Mn4Al13Si4 (I-4m2, no. 119), iron substitutional on manganese, 1 in 8 by DFT (r2SCAN) (remark: doubtful) → substitution energy E_sub 0.03 eV
Ga4Al2P3Sb3 (Cm, no. 8), indium substitutional on aluminum (next to 2 P and 2 Sb), 1 in 6 by DFT (PBEsol) → substitution energy E_sub 0.33 eV
ZrVGe (I4/mmm, no. 139), titanium substitutional on vanadium, 1 in 10 by vdW-DF2 (remark: doubtful: it includes the strain energy of another functional's geometry) → substitution energy E_sub -0.31 eV
PdGeSe3 (C2/m, no. 12), silicon substitutional on germanium, 1 in 6 by DFT (r2SCAN) (remark: doubtful: it includes the strain energy of another functional's geometry) → substitution energy E_sub -0.56 eV